Simulation summary

compound & symmetry & system & functional & remark & Fermi contact term for ⁶¹Ni [MHz] \\
\hline
c-elemental silicon & - & substitutional zinc dopant neighboring the nickel interstitial (Zn$_{Si}$–Ni$_{i}$), charge 0, spin 1, about C3v symmetry, nucleus: Ni with 1 Zn at 2.30 Å and 6 Si at 2.48 to 2.59 Å, part of the defect and with the most spin & PBEsol on HSE06 geometries & transition-metal guests' couplings missed their lab check; the ground state is unsure; much of the isotropic part may be the PAW potential's error; the orbital term is left out, and may be large & 19.2 \\
rutile titania & P4$_{2}$/mnm & nickel substituting for titanium (Ni$_{Ti}$), charge -1, spin 1/2, about C2h symmetry, nucleus: Ni with 6 O at 1.91 to 2.05 Å, part of the defect and with the most spin & r2SCAN on HSE06 geometries & transition-metal guests' couplings missed their lab check; much of the isotropic part may be the PAW potential's error; the orbital term is left out, and may be large & 41.1 \\
α-Al2O3 & R-3c & Ni on Al's site, charge -1, spin 1, about C3 symmetry, nucleus: Ni with 6 O at 1.98 to 2.07 Å, part of the defect and with the most spin & PBEsol on HSE06 geometries & transition-metal guests' couplings missed their lab check; much of the isotropic part may be the PAW potential's error; the orbital term is left out, and may be large & 58.4 \\